Calculated properties

Crystal  Space group  Case  Functional  Plasma energy of the free electrons [eV]
CsPa2S6  P4/mmm  -  r²SCAN+rVV10, from the optical spectrum  2.31
tetragonal AcSSbTe3  P4/nmm, no. 129  wavelength: 850, thickness: 10  r²SCAN+rVV10, from the optical spectrum  7.21
hexagonal ordered Ba0.5Sr0.5Ge3  P-6m2, no. 187  -  r²SCAN, from the optical spectrum  5.71
orthorhombic AgCa2  Pnma, no. 62  -  r²SCAN+rVV10, from the optical spectrum  3.62
orthorhombic CaGe4LuNi2  Amm2, no. 38  -  r²SCAN, from the optical spectrum  4.85
cubic CaMg  Pm-3m, no. 221  -  r²SCAN, from the optical spectrum  5.96
trigonal AuLiZn  P3m1, no. 156  -  r²SCAN, from the optical spectrum  7.04
tetragonal H2Ir3Pd3Pt4  P-4m2, no. 115  -  r²SCAN, from the optical spectrum  6.06
cubic LiPdSb  F-43m, no. 216  -  r²SCAN, from the optical spectrum  7.23
hexagonal PPtZr  P-6m2, no. 187  -  r²SCAN, from the optical spectrum  4.50
hexagonal C2CrSc  P63/mmc, no. 194  wavelength: 633, thickness: 10  PBE, from the optical spectrum  5.08
tetragonal Hf2Si2Ta  P4/mbm, no. 127  wavelength: 633, thickness: 10  PBEsol, from the optical spectrum  3.72
Ca2MgCuSb4  P-4m2  wavelength: 633, thickness: 10  PBEsol, from the optical spectrum  4.16
cubic AuSc2Tc  Fm-3m, no. 225  wavelength: 633, thickness: 10  r²SCAN, from the optical spectrum  4.12
PdTe5  P2/m  -  r²SCAN, from the optical spectrum  4.53
cubic PtSbZr  F-43m, no. 216  -  r²SCAN, from the optical spectrum  3.58